First-principles data

At the r²SCAN+rVV10 level, SrHgGa₂Cl₈ in R3̄, No. 148 shows an electrons per atom (filled shells, Hg 5d) of 10, a band centre from the valence band top (filled shells, Hg 5d) of -3.85 eV, an electrons per atom (filled shells, Ga 4s) of 0.8, a band centre from the valence band top (filled shells, Ga 4s) of -9.65 eV, an electrons per atom (filled shells, Ga 4p) of 1.5 and an electrons per atom (filled shells, Cl 3p) of 5.5.
At the r2SCAN meta-GGA level, Cd₃In in Pm3̄m, No. 221 shows an electrons per atom (filled shells, Cd 4d) of 10, a band centre from the Fermi level (filled shells, Cd 4d) of -9.41 eV, an electrons per atom (filled shells, In 5s) of 1.7, a band centre from the Fermi level (filled shells, In 5s) of -5.36 eV, an electrons per atom (filled shells, In 5p) of 3.0 and a band centre from the Fermi level (filled shells, In 5p) of -3.12 eV.
At the r2SCAN meta-GGA level, CsRb₂EuF₆ in C2/m, No. 12 shows an electrons per atom (filled shells, Cs 5p) of 5.9, a band centre from the valence band top (filled shells, Cs 5p) of -6.27 eV, an electrons per atom (filled shells, Rb 4p) of 6.0, a band centre from the valence band top (filled shells, Rb 4p) of -8.96 eV, an electrons per atom (filled shells, Eu 5d) of 1.0 and a band centre from the valence band top (filled shells, Eu 5d) of -3.02 eV.
According to r2SCAN meta-GGA, ScTiCu₄Zn₂ in P4/mmm, No. 123 has an electrons per atom (filled shells, Sc 3d) of 2.2, a band centre from the Fermi level (filled shells, Sc 3d) of -2.15 eV, an electrons per atom (filled shells, Ti 3d) of 3.2, a band centre from the Fermi level (filled shells, Ti 3d) of -1.83 eV, an electrons per atom (filled shells, Cu 3d) of 9.7 and a band centre from the Fermi level (filled shells, Cu 3d) of -3.38 eV.
According to r²SCAN+rVV10, C₁₃H₁₈N₂O₄ in P1̄, No. 2 has an electrons per atom (filled shells, N 2p) of 3.9 and a band centre from the valence band top (filled shells, N 2p) of -5.80 eV.
According to r2SCAN meta-GGA, K4Cd2PbSn in Amm2 has an electrons per atom (filled shells, K 3p) of 6.0, a band centre from the valence band top (filled shells, K 3p) of -15.39 eV, an electrons per atom (filled shells, Cd 4d) of 10, a band centre from the valence band top (filled shells, Cd 4d) of -9.02 eV, an electrons per atom (filled shells, Pb 6s) of 1.8 and a band centre from the valence band top (filled shells, Pb 6s) of -8.11 eV.
At the r²SCAN+U level, LaCo3O6 in C2/m shows an electrons per atom (filled shells, O 2p) of 4.9 and a band centre from the valence band top (filled shells, O 2p) of -3.26 eV.
At the r²SCAN+U level, Cs₂TlMoF₆ in Fm3̄m, No. 225 shows an electrons per atom (filled shells, Cs 5p) of 5.9, a band centre from the valence band top (filled shells, Cs 5p) of -7.72 eV, an electrons per atom (filled shells, Tl 6s) of 1.8, a band centre from the valence band top (filled shells, Tl 6s) of -3.11 eV, an electrons per atom (filled shells, Tl 6p) of 0.4 and a band centre from the valence band top (filled shells, Tl 6p) of -5.31 eV.
At the r2SCAN meta-GGA level, Ba₂Pt₄Ga₃Bi in P4̄m2, No. 115 shows an electrons per atom (filled shells, Ga 4p) of 2.2, a band centre from the Fermi level (filled shells, Ga 4p) of -3.16 eV, an electrons per atom (filled shells, Bi 6s) of 1.7, a band centre from the Fermi level (filled shells, Bi 6s) of -11.20 eV, an electrons per atom (filled shells, Bi 6p) of 3.4 and a band centre from the Fermi level (filled shells, Bi 6p) of -3.50 eV.
According to r2SCAN meta-GGA, ZrMnAs in Pnma has an electrons per atom (filled shells, As 4p) of 3.8 and a band centre from the Fermi level (filled shells, As 4p) of -4.68 eV.
According to r2SCAN meta-GGA, La₇Ir₃ in P6₃mc, No. 186 has an electrons per atom (filled shells, La 5d) of 2.2, a band centre from the Fermi level (filled shells, La 5d) of -1.76 eV, an electrons per atom (filled shells, La 4f) of 0.2, a band centre from the Fermi level (filled shells, La 4f) of -1.83 eV, an electrons per atom (filled shells, Ir 5d) of 8.0 and a band centre from the Fermi level (filled shells, Ir 5d) of -2.61 eV.
According to r2SCAN meta-GGA, HfSb in P6₃/mmc, No. 194 has an electrons per atom (filled shells, Hf 5d) of 3.1, a band centre from the Fermi level (filled shells, Hf 5d) of -2.86 eV, an electrons per atom (filled shells, Sb 5s) of 1.5, a band centre from the Fermi level (filled shells, Sb 5s) of -10.36 eV, an electrons per atom (filled shells, Sb 5p) of 3.7 and a band centre from the Fermi level (filled shells, Sb 5p) of -3.63 eV.
According to r2SCAN meta-GGA, Ru2Rh5Pt2 in P-1 has an electrons per atom (filled shells, Ru 4d) of 7.1, a band centre from the Fermi level (filled shells, Ru 4d) of -3.10 eV, an electrons per atom (filled shells, Rh 4d) of 8.1, a band centre from the Fermi level (filled shells, Rh 4d) of -3.13 eV, an electrons per atom (filled shells, Pt 5d) of 8.8 and a band centre from the Fermi level (filled shells, Pt 5d) of -4.09 eV.
According to r2SCAN meta-GGA, Ti₂Ni₄GaAl in P4/mmm, No. 123 has an electrons per atom (filled shells, Ti 3d) of 2.9, a band centre from the Fermi level (filled shells, Ti 3d) of -2.61 eV, an electrons per atom (filled shells, Ni 3d) of 8.9, a band centre from the Fermi level (filled shells, Ni 3d) of -2.39 eV, an electrons per atom (filled shells, Ga 4s) of 1.2 and a band centre from the Fermi level (filled shells, Ga 4s) of -7.75 eV.
According to r2SCAN meta-GGA, Y2RuPd in P4/mmm has an electrons per atom (filled shells, Y 4d) of 2.0, a band centre from the Fermi level (filled shells, Y 4d) of -2.21 eV, an electrons per atom (filled shells, Ru 4d) of 7.6, a band centre from the Fermi level (filled shells, Ru 4d) of -1.59 eV, an electrons per atom (filled shells, Pd 4d) of 9.3 and a band centre from the Fermi level (filled shells, Pd 4d) of -3.55 eV.
At the r2SCAN meta-GGA level, TlHgAlF₆ in Imma, No. 74 shows an electrons per atom (filled shells, Al 3p) of 0.5, a band centre from the valence band top (filled shells, Al 3p) of -4.20 eV, an electrons per atom (filled shells, F 2p) of 5.7 and a band centre from the valence band top (filled shells, F 2p) of -2.79 eV.